Q: What does r²SCAN give for Fe₉Ni₂Pt₅ in P4/mmm, #123?
A: The ρ is 12.64 g/cm³, the signed distance to the hull of all other phases (positive above) is 19 meV/atom, the E_coh is 5.22 eV atom⁻¹ and the N(EF) is 0.59 per eV per atom.